{"compound": "low-density amorphous InGaZnO4 (4.75 g/cm³)", "system": "O atom (bonded to 2 In and 1 Zn; 3.76 Å from the defect) at an O vacancy holding two H (charge 0; as two H on metals; the missing O was bonded to 2 In, 1 Ga and 1 Zn; nearest metals In at 2.0 Å, Ga at 2.3 Å, In at 2.5 Å, Zn at 2.5 Å and Zn at 3.4 Å)", "method": "HSE06 on r2SCAN geometries", "remark": "such values missed their lab check; a learned potential made the glass", "electric quadrupole coupling constant C_Q of the O-17 nucleus [MHz]": 5.18}
{"compound": "trimethyl(pyrrolidino)silane adsorbed on amorphous SiO2 with 4.1 OH per nm²", "system": "coverage 0.69 per nm², intact", "method": "r2SCAN+rVV10", "remark": "one small patch, and a learned potential made the glass; the surface is metastable, as it has a lower form; at best metastable, as a reacted form is lower in r2SCAN+rVV10", "shortest H···N hydrogen-bond distance (surface O-H donor) [angstrom]": 1.51, "largest change in Si-N bond length on adsorption [angstrom]": 0.051, "largest change in C-N bond length on adsorption [angstrom]": 0.037, "largest change in C-C bond length on adsorption [angstrom]": 0.013}